{"formula": "near-interface O vacancy in HfO2/SiO2/strained Si0.75Ge0.25(001) (in-plane lattice constant of Si)", "case": "0.3 Å into the Si0.75Ge0.25 from interface 1, the upper (001) face of Si0.75Ge0.25 against SiO2, total charge 0, reaction: among the atoms of Si-Si + HCl, a step that breaks Si-Si and O-H and forms Si-H and Si-H", "xc": "RPBE", "remark": "one path at one site in one model; a more direct path may be much lower; not checked against measurements", "transition-state energy relative to the isolated neutral site and gas-phase HCl [eV]": 1.49}
{"formula": "regular Si-Si bond near the SiO2/strained-Si0.75Ge0.25(001) interface (lattice-matched in plane to Si)", "case": "1.6 Å into the Si0.75Ge0.25 from interface 1, total charge 0, reaction: Si-Si + HCl → Si-Cl + H-Si", "xc": "HSE06", "remark": "one path at one site in one model; more than one step, with one saddle converged; not checked against measurements", "transition-state energy relative to the isolated neutral site and gas-phase HCl [eV]": 2.26}